Computed values

## perovskite CaTiO3 with 3 Nd for Ca and 3 Al for Ti in 8 formula units, one quasi-random cell, stress-free, space group P1
r2SCAN+rVV10 results
remark: not checked against measurements
ECN of Nd: 8.9
maximum atomic displacement of Nd relative to its ideal position: 0.20 Å
mean bond distance around Ti: 1.942 Å
minimum bond length around Ti: 1.872 Å
ECN of Ti: 5.9
maximum atomic displacement of Ti relative to its ideal position: 0.09 Å

## perovskite SrTiO3 with 1 Nd for Sr and 1 Al for Ti in 8 formula units, one quasi-random cell, stress-free, space group P1
r2SCAN+rVV10 results
remark: not checked against measurements
ECN of Nd: 10.4
maximum atomic displacement of Nd relative to its ideal position: 0.16 Å
mean bond distance around Ti: 1.948 Å
minimum bond length around Ti: 1.903 Å
ECN of Ti: 6
maximum atomic displacement of Ti relative to its ideal position: 0.06 Å

## perovskite-type CaTiO3 in which neodymium replaces 4 of the calcium atoms and aluminum replaces 4 of the titanium atoms in 8 formula units, one SQS supercell relaxed to zero stress, P1 symmetry
r2SCAN+rVV10 results
remark: not checked against measurements
ECN of Nd: 9.2
maximum atomic displacement of Nd relative to its ideal position: 0.17 Å
mean bond distance around Ti: 1.939 Å
minimum bond length around Ti: 1.880 Å
ECN of Ti: 5.9
maximum atomic displacement of Ti relative to its ideal position: 0.07 Å